Calculated properties

GGA-PBEsol run on InBiS2 (space group P2/c) finished: mean distance d_avg of the 6 nearest atoms from the In site = 2.597 Å
HSE06 run on indium sulfide (space group C2/m, #12) finished: mean distance d_avg of the 6 nearest atoms from the In site = 2.644 Å
r²SCAN run on As2InNaO7 (space group C2, #5) finished: mean distance d_avg of the 6 nearest atoms from the In site = 2.151 Å
HSE06+D3 run on In2Br4ICl (space group Cm) finished: mean distance d_avg of the 6 nearest atoms from the In site = 2.702 Å
r²SCAN run on InN3Sc2 (space group C2/m, #12) finished: mean distance d_avg of the 6 nearest atoms from the In site = 2.310 Å
GGA-PBEsol run on Ag2InSe6Sr2Y (space group Cm, #8) finished: mean distance d_avg of the 6 nearest atoms from the In site = 2.777 Å
r²SCAN run on CuInSe3Sr (space group P21/m, #11) finished: mean distance d_avg of the 6 nearest atoms from the In site = 2.781 Å
HSE06 run on AgInO8Se2 (space group C2/m, #12) finished: mean distance d_avg of the 6 nearest atoms from the In site = 2.153 Å